Computed values

Within HSE06 on r2SCAN geometries, an H atom (of a hydroxyl; nearest O at 0.989 and 1.73 Å; its O has Ga at 1.92 Å (which has 4 O), Zn at 2.17 Å (4 O), In at 2.19 Å (6 O)) at interstitial H (charge +1; as a hydroxyl; nearest metals Ga at 2.4 Å, Zn at 2.6 Å, Ga at 2.6 Å, In at 2.7 Å and In at 2.7 Å) in amorphous InGaZnO4 (cooled at 270 K/ps) (remark: such values missed their lab check, which had only other elements; a learned potential made the glass) is found to have a NQCC C_Q for ²H of 0.219 MHz and an electric field gradient asymmetry parameter of 0.00.